DFT results

Crystal; Space group; System; Theory; Remark; Result
amorphous HfO2 with 6.7 OH per nm²; -; "reaction O-H* + HfI4 → O-HfI3* + HI at a full inhibitor layer of trimethoxy(propyl)silane (bound by Si(nPr)(OMe)3 + H* → SiC5H13O2* + CH4O; 2.5 per nm²), less one molecule per cell,, 1.19 nm² cell, gas at 10 Pa"; transition-state theory on optB88-vdW//r²SCAN+rVV10; "not checked against measurements; from a constrained structure, not a true saddle; one patch of a glass that a learned potential made; the constraint may raise the top; the true top may be higher; with estimated vibrations"; "Arrhenius activation energy of the reaction from the adsorbed state (250 °C) 1.06 eV; log10 of the rate constant of the reaction from the adsorbed state in s⁻¹ (250 °C) 2.9; log10 of the reaction probability per collision (250 °C) -1.1"
bond cleavage in adsorbed Si₃H₈ yielding SiH₃SiH₂SiH₂* + H* on the Mo/Si termination of tetragonal MoSi₂(110); -; -; rev-vdW-DF2; it probably has a faster way to split; "Si-H distance in the transition state (breaking bond) 3.58 Å; magnitude of the transition state's imaginary frequency (rigid slab) 470 cm-1; net Bader charge on the adsorbate in the transition state -1.15 e; zero-point correction to the forward barrier -0.04 eV"
one W atom on suspended single-layer 1H-MoSe₂ with a vacancy cluster of one Mo plus three nearest-neighbour Se atoms, cut from the top face; -; where it lands from above, in a periodic sheet of 77 atoms; HSE06+rVV10 on r²SCAN+rVV10 geometries; -; "highest filled level relative to the vacuum (on the atom's side) -5.70 eV; lowest empty level relative to the vacuum (on the atom's side) -4.62 eV"
4H-SiC; P63mc; Mg on Si's site next to interstitial C, 4H polytype, charge -2, Cs symmetry; PBEsol at r²SCAN's lattice; -; bond length C-C (at the defect) 1.339 Å
gaseous MnI(CO)5; -; name: pentacarbonyliodomanganese; ωB97X-D3(BJ); -; largest C-Mn-I angle 180 degrees
Si(110) with adsorbed H covering the rest of the surface; -; band of the Si-H stretch of SiH3 bonded to Si (2 modes per cell) at the reacting site after the step Si2H6(g) → Si2H5* + H* (at two bonded surface atoms (bare Si and bare Si)), 1.3 nm² cell; PBEsol; "not checked against measurements; the product may have lower forms"; infrared intensity (per cell, field normal to the surface) 61 km/mol
the reaction CH3CH(CH3)NC(CH3)NC(CH)CH3* → CH3CH(CH3)NCCH3* + CH3C(CH)N* on Al/Ni-terminated NiAl(110); -; -; rev-vdW-DF2; this method missed its lab check; activation barrier from the adsorbed reactant 1.06 eV
zinc blende Ge₀.₅Si₀.₅; -; interstitial phosphorus (Pᵢ); r2SCAN; -; "distance from the P atom to its nearest neighbour, Si (charge 0) 2.18 Å; distance from the P atom to its nearest neighbour, Si (charge -1) 2.12 Å"
Al vacancy on Al-terminated fluorite PtAl2(111); -; ideal cut, lowest-energy termination; RPBE; not checked against measurements; effective formation energy (against the bulk, stoichiometric crystal at 300 °C) 0.85 eV
(0001) surface of ruthenium with every fcc hollow occupied by one hydrogen atom; -; "C atom (in C2H3; bonded to H and C, and to 3 Ru of the surface) of reacted C2H2 (turned into C2H3 (with H from the slab, on Ru)), coverage 0.99 per nm²"; PBEsol ΔSCF on r²SCAN+rVV10 geometries; other products may be lower; core-level C 1s binding energy (from the Fermi level, calibrated to one measured line) 284.13 eV
the gas-phase dissociative electron attachment e⁻ + Si(NMe2)4 → Si(NMe2)3⁻ + NMe2; -; -; B2GP-PLYP-D3(BJ)//ωB97X-D3(BJ); not checked against measurements; thermochemical threshold energy at 0 K 3.27 eV
amorphous Al₂O₃ with 7.2 OH per 100 Å² of surface; -; "reaction Mo(cht)(CO)3 → Mo(cht)(CO)2* + CO (Mo(cht)(CO)3 = tricarbonyl(cycloheptatriene)molybdenum) at a full inhibitor layer of bis(dimethylamino)dimethylsilane (bound by SiMe2(NMe2)2 + H* → SiC4H12N* + C2H7N; 1.8 per nm²), less one molecule per cell,, 1.11 nm² cell"; r²SCAN+rVV10; "one patch of a glass that a learned potential made; the slab has a lower form"; "Bader charge of the reacting O atom at the transition state -1.38 e; Bader charge of the reacting Mo atom at the transition state 1.51 e; Bader charge of the reacting C atom at the transition state 1.04 e"
I-transfer step from adsorbed CH₃I to the Rh(111) surface, CH₃I* → CH₃* + I*; -; -; harmonic transition-state theory on r²SCAN+rVV10//rev-vdW-DF2; "the same calculation in rev-vdW-DF2 missed its lab check on barriers; the slab's lower magnetic state isn't used"; "log10 of the forward rate constant in s⁻¹ (200 °C) 8.9; log10 of the forward rate constant in s⁻¹ (300 °C) 9.5; log10 of the forward rate constant in s⁻¹ (400 °C) 9.9; log10 of the backward rate constant in s⁻¹ (300 °C, per site at unit coverages) -4.4; log10 of the reaction probability per collision from the gas (300 °C) 0.0"
m-ZrO₂(010) with TiN(001) top and bottom electrodes and 5.5 additional O atoms per nm²; -; "O atom (bonded to 1 Ti at 1.98 Å and 2 Zr at 2.04 to 2.17 Å; 2.5 Å from the defect's centre; 1.9 Å into the monoclinic ZrO2(010) from the electrode's outer plane) at an O vacancy (2.0 Å into the monoclinic ZrO2(010) from the electrode's outer plane) in a stack"; r²SCAN ΔSCF; "atoms' shifts narrowly missed their lab check; one small model of the interface; includes a wider rearrangement of the stack; atoms move off their sites; the defect has rebonded away from its first site"; core-level O 1s binding-energy shift (relative to the same atom without the defect) 0.52 eV
amorphous multicomponent oxide with In, Ga and Zn cations in a mole ratio of 1:4:1; -; "O atom (neighbours Zn at 1.94 Å (which has 4 O), In at 2.04 Å (5 O), In at 2.11 Å (6 O); 2.64 Å from the defect) at interstitial H (charge -1; as H on metal; nearest metals Ga at 1.6 Å, Ga at 2.9 Å, Ga at 3.1 Å, In at 3.2 Å and In at 3.2 Å)"; r2SCAN; "not checked against measurements; a learned potential made the glass; usually not the lowest form at this charge; includes a lasting rearrangement of the glass; without the cell's charged background, about 0.2 eV higher per unit of positive charge; with the core hole its sign may differ"; "initial-state O 1s binding-energy shift (relative to its element's mean in the defect-free film) -0.56 eV; initial-state O 1s binding-energy shift (relative to the same atom without the defect) -0.80 eV"
the gas-phase reaction Ru(EtCp)Et(CO)2 + NH3 → RuEt(NH2)(CO)2 + EtCpH; -; -; PBE0-D3(BJ); -; "magnitude of the transition state's imaginary frequency 421 cm-1; N-H distance in the transition state (breaking bond) 1.615 Å; Ru-C distance in the transition state (breaking bond) 3.188 Å; C-H distance in the transition state (forming bond) 1.192 Å; Ru-N distance in the transition state (forming bond) 2.075 Å"
gas-phase dissociative electron attachment e⁻ + Ta(SiMe3)Cl4 → TaCl4⁻ + SiMe3; -; -; PBE0-D3(BJ)//ωB97X-D3(BJ); "not checked against measurements; a ground state's spin is unsure"; thermochemical threshold energy at 0 K 0.27 eV
atomic bromine adsorbate on unpassivated TiN(100); -; coverage 0.86 per nm²; r²SCAN+rVV10; -; "deformation energy of the surface 0.39 eV; interaction energy of the deformed adsorbate and surface -4.17 eV; nonlocal dispersion term of the adsorption energy -0.15 eV; zero-point energy change on adsorption 0.02 eV; highest harmonic wavenumber of the adsorbate 267 cm-1"
gas-phase dissociation SiH2(OEt)⁺ → SiH(OEt)⁺ + H; -; -; ωB97M-V//ωB97X-D3(BJ); not checked against measurements; dissociation energy at 0 K 3.70 eV
D0a AlCu₃; -; r2SCAN structure, axes a < c < b; PBEsol; -; mean Fermi velocity 10.0 ×10⁵ m/s
H-transfer step from adsorbed CH₃N(CH₂)CH₂O to the Cu(111) surface, CH₃N(CH₂)CH₂O* → CH₃N(CH₂)CHO* + H*; -; -; harmonic transition-state theory on optB88-vdW//rev-vdW-DF2; the same calculation in rev-vdW-DF2 missed its lab check on barriers; "log10 of the forward rate constant in s⁻¹ (200 °C) 8.2; log10 of the forward rate constant in s⁻¹ (300 °C) 9.2; log10 of the forward rate constant in s⁻¹ (400 °C) 9.9; log10 of the backward rate constant in s⁻¹ (300 °C, per site at unit coverages) 6.1"
AbC BcA-stacked parallel HfS₂ bilayer; -; sites lettered from the bottom, anions in capitals; rev-vdW-DF2 with spin-orbit coupling; not checked against measurements; "valence band maximum relative to the vacuum above (at Γ) -6.412 eV; share of the valence band maximum on layer 1 from the bottom 50 %; share of the valence band maximum on layer 2 from the bottom 50 %; conduction band minimum relative to the vacuum above (at M) -5.454 eV; share of the conduction band minimum on layer 1 from the bottom 50 %; share of the conduction band minimum on layer 2 from the bottom 50 %"
clean NiSi(010) surface (indexed in Pnma with b as the shortest axis); -; "Zn atom (in CH3Zn; bonded to C, and to 2 Si and 2 Ni of the surface) of reacted ZnMe2 (split into CH3Zn (on Ni and Si) and CH3 (on Si)), coverage 0.89 per nm²"; RPBE ΔSCF on r²SCAN+rVV10 geometries; "its lab check passed, but had no case like this; the thin slab distorts; the surface is metastable, as it has a lower form; its calibration, in a metal, may not carry over; other products may be lower"; core-level Zn 2p3/2 binding energy (from the Fermi level, calibrated to one measured line) 1021.26 eV
CCC adsorbed on Si-terminated MnP-type RhSi(011) (axes b < a < c); -; -; rev-vdW-DF2; -; "shortest bond from adsorbate C to surface Si 1.84 Å; shortest bond from adsorbate C to surface Rh 2.19 Å; longest C-C bond length within the adsorbate 1.34 Å"